DFT results

At the PBE+D3 level, rock-salt barium monosulfide (Fm-3m) (-0.5% biaxial strain parallel to (001)) shows a theoretical direct gap E<sub>g</sub>,dir of 2.425 eV. In experiments on unstrained BaS (NaCl type, Fm-3m), the smallest direct gap is 3.94 eV (single crystal, 2 K, direct gap at X point).
According to DFT-r2SCAN, GaBAs<sub>2</sub> (P-4m2) (+2.4% biaxial strain parallel to (001)) has a theoretical direct gap E<sub>g</sub>,dir of 0.855 eV.
According to DFT-PBEsol, calcite-type cadmium(II) carbonate has a theoretical direct gap E<sub>g</sub>,dir of 3.694 eV.
At the DFT (LDA) level, β-SrBr2 (Fm-3m) shows a theoretical direct gap E<sub>g</sub>,dir of 4.120 eV.